Simulation summary

PET-OMAD-S (machine-learned potential) gives Hf$_2$V$_3$Rh (R$\bar{3}$m) (-1% (0001) biaxial strain) a V/N of 15.6 Å³/atom.

HSE06 gives K$_2$Au (P6/mmm) (at the lattice parameters of K$_2$Cu) a C$_{44}$ of -0.20 GPa.

LDA predicts that C14 ZrMn$_2$ (P6$_3$/mmc) (moments aligned ferromagnetically) has a calculated band gap of 0.00 eV.

LDA gives wurtzite ZnO (P63mc) (+2.25% shear strain between [11-20] and [1-100]) a directionally averaged hole effective mass (harmonic mean) of 0.461 m0, an energy relative to the unstrained structure of 0.743 meV atom⁻¹ and a shearing stress (τ) of 0.931 GPa. Experimentally, unstrained ZnO (wurtzite, P63mc) has a hole mass of 0.59 m_e (single value).

rev-vdW-DF2 gives ordered CGe$_{0.5}$Si$_{0.5}$ (R3m) a V/N of 12.1 Å³/atom.

PBEsol gives Sr2BiI (Imma) a G$_{VRH}$ of 15.15 GPa, a Hill Young's modulus E$_H$ of 37.98 GPa, a highest phonon frequency at q = 0 for the cell used in the calculation of 137.3 1/cm, a ΔE vs. R$\bar{3}$m order of 24.99 meV atom⁻¹, a VRH Poisson's ratio of 0.253 and a polycrystalline longitudinal sound velocity of 2.891 km/s.

HSE12s gives C$_6$H$_2$Br$_2$N$_2$O (P2$_1$2$_1$2$_1$) (pressure: 2 GPa) an electron band mass of 2.85 m0.

LDA predicts that HgInAsSe (R3m) has a calculated band gap of 0.00 eV.

LDA gives Mg4La4BiAs3O2 (Amm2) a calculated band gap of 0.00 eV.

LAK predicts that Ag$_2$SnP$_2$ (P$\bar{3}$m1) has an average DOS within approximately ±0.2 eV of the Fermi level of 0.351 states/eV per atom.

HISS predicts that La$_4$PS$_7$ (P$\bar{4}$m2) has a calculated band gap of 0.00 eV.

LDA gives O1-NiO2 (P-3m1) (+0.8% uniaxial strain along [1-100]) (remark: doubtful: it relaxed to a cell whose proportions differ from the given one's by over 8%) a V/N of 9.3 Å³/atom.

r²SCAN predicts that Be4Zn2Se5Te (P3m1) has a V/N of 20.0 Å³/atom.

LDA predicts that CF$_4$ (C2/c) (pressure: 8 GPa) has a V/N of 8.8 Å³/atom.

rev-vdW-DF2 gives CuClI (P2$_1$/m) an average distance from the Cu site to its 6 nearest neighbors of 2.620 Å.

r²SCAN+D3(BJ) predicts that Hf$_2$ZrSe$_4$Te$_2$ (P$\bar{3}$m1) (+1% (0001) biaxial strain) has a length of lattice vector a of 3.868 Å, a cell parameter along the c axis of 19.09 Å, a density ρ of 6.843 g/cc, a ⟨d$_{NN}$⟩ of 2.727 Å, a shortest Se nearest-neighbour distance of 2.663 Å and a longest Se–neighbour distance in the first coordination sphere of 2.708 Å.